r2SCAN meta-GGA gives CaV4O6 (space group Cmcm) a modulus of elasticity in shear of 82 GPa and a Young's modulus (Y) of 213 GPa.
r2SCAN meta-GGA predicts that zinc titanium nitride (space group Pna21) has a modulus of elasticity in shear of 61 GPa and a Young's modulus (Y) of 163 GPa.
r2SCAN meta-GGA gives molybdenum borocarbide (space group Cmcm) a modulus of elasticity in shear of 196 GPa and a Young's modulus (Y) of 493 GPa. When it is measured, the Young's modulus is 460 GPa (orthorhombic).
r2SCAN meta-GGA gives Sr2NiSi (space group R3m) a modulus of elasticity in shear of 10 GPa and a Young's modulus (Y) of 26 GPa.
r2SCAN meta-GGA predicts that Cd2Si2Sb3P (space group C2) has a modulus of elasticity in shear of 29 GPa and a Young's modulus (Y) of 73 GPa.
r2SCAN meta-GGA gives Cu6ScO8 (space group Fm-3m) a modulus of elasticity in shear of 43 GPa and a Young's modulus (Y) of 118 GPa.
r2SCAN meta-GGA gives LaMgAuP2 (space group P3m1) a modulus of elasticity in shear of 41 GPa and a Young's modulus (Y) of 106 GPa.
DFT-LDA predicts that Ti3SnC2 (space group P63/mmc) has a modulus of elasticity in shear of 129 GPa and a Young's modulus (Y) of 313 GPa. Experiment gives it a Young's modulus of 245 GPa (312 MAX phase, polycrystal, 3 mN load, grains in multiphase sample, histogram peak, nanoindentation).
r2SCAN meta-GGA gives K2CdSnTe4 (space group I-42m) a modulus of elasticity in shear of 11 GPa and a Young's modulus (Y) of 28 GPa.
GGA-PBEsol predicts that Ag2GeO3 (space group P212121) has a modulus of elasticity in shear of 18 GPa and a Young's modulus (Y) of 51 GPa.
r2SCAN meta-GGA predicts that TiTcGa (space group P-3m1) has a modulus of elasticity in shear of 53 GPa and a Young's modulus (Y) of 145 GPa.
r²SCAN+rVV10 predicts that K2PtC2 (space group P-3m1) has a modulus of elasticity in shear of 20 GPa and a Young's modulus (Y) of 53 GPa.